Formula, Symmetry, Functional, Heat of formation [eV per atom]
Mn(H2PO4)2·2H2O, P2_1/c, r2SCAN+U+rVV10, -1.68
Na2MgUS4, P2/m, DFT (r2SCAN), -1.68
AuGaAl, F-43m, DFT (r2SCAN), -0.35
Mn2OCl2, Fddd, r2SCAN+U, -1.71
Li4HfS4, C2/m, DFT (r2SCAN), -1.62
Ta5W, P4/mmm, DFT (r2SCAN), -0.03
Sc2Rh2Au, P4/mbm, DFT (r2SCAN), -0.83
Ta6CrPt, I4/mmm, DFT (r2SCAN), -0.14